DFT results

| formula | case | functional | work function [eV] |
|---|---|---|---|
| (100) D022 NbAl<sub>3</sub> surface | film thickness 3.8 Å | vdW-DF-cx | 3.86 |